KAg3Mg4F12 (space group Im-3)
functional: r2SCAN meta-GGA
Mg NQR frequency ν_NQR (highest line): 0.053 MHz
main component Vzz of the EFG tensor at F: 2.96 ×10²¹ V/m²
quadrupole asymmetry parameter for fluorine: 0.90

Cs2CaSnCl6 (space group Fm-3m, #225)
functional: r2SCAN+rVV10
Cl NQR frequency ν_NQR (highest line): 5.69 MHz

Ra2ZnReO6 (space group Fm-3m)
functional: r2SCAN meta-GGA
O NQR frequency ν_NQR (highest line): 1.00 MHz

NaEuCoH6 (space group F-43m, #216)
functional: r2SCAN meta-GGA
H NQR frequency ν_NQR (highest line): 0.051 MHz

Ba2PtInO6 (space group Fm-3m, #225)
functional: r2SCAN meta-GGA
O NQR frequency ν_NQR (highest line): 2.65 MHz

Cs2AgRhBr6 (space group Fm-3m, #225)
functional: r2SCAN+rVV10
Br NQR frequency ν_NQR (highest line): 173 MHz

Rb2LiDyBr6 (space group Fm-3m)
functional: r2SCAN+rVV10
Br NQR frequency ν_NQR (highest line): 32.0 MHz

Y3Co4Ge4 (space group I-43m)
functional: r2SCAN meta-GGA
Ge NQR frequency ν_NQR (highest line): 8.49 MHz

Rb2MgSnCl6 (space group Fm-3m)
functional: r2SCAN+rVV10
Cl NQR frequency ν_NQR (highest line): 7.91 MHz

Cs2InGaBr6 (space group Fm-3m)
functional: r2SCAN+rVV10
Br NQR frequency ν_NQR (highest line): 107 MHz

Fr2AgScBr6 (space group Fm-3m, #225)
functional: r2SCAN+rVV10
Br NQR frequency ν_NQR (highest line): 68.2 MHz

Ba2CaAsO6 (space group Fm-3m, #225)
functional: r2SCAN meta-GGA
O NQR frequency ν_NQR (highest line): 1.26 MHz

Ba2CdPoO6 (space group Fm-3m, #225)
functional: r2SCAN meta-GGA
O NQR frequency ν_NQR (highest line): 2.34 MHz

Ba2YNbO6 (space group Fm-3m, #225)
functional: r2SCAN meta-GGA
O NQR frequency ν_NQR (highest line): 0.220 MHz

Rb2CaMgBr6 (space group Fm-3m, #225)
functional: r2SCAN+rVV10
Br NQR frequency ν_NQR (highest line): 45.9 MHz

CsNa3Sr4Cl12 (space group Im-3)
functional: r2SCAN+rVV10
Cl NQR frequency ν_NQR (highest line): 2.21 MHz